DFT results

| crystal | symmetry | case | method | lattice constant a [Å] | lattice constant c [Å] | mean distance from the doped site to its 12 nearest neighbours [Å] | change in volume per atom [%] |
|---|---|---|---|---|---|---|---|
| CuAl5 | P-3m1 | substitutional Ge on the Al site (site 3 of 3), 1-in-20 replacement | r²SCAN | 2.815 | 13.21 | 2.771 | 0.293 |